compound & space group & system & functional & net magnetization [μB per atom] \\
\hline
hexagonal TiNbN$_2$ & P$\bar{6}$m2, #187 & - & r2SCAN meta-GGA & 0.24 \\
monoclinic Na$_2$VAlO$_4$ & C2/m, #12 & AFM, alternating (110) planes & DFT (PBE) & 0.00 \\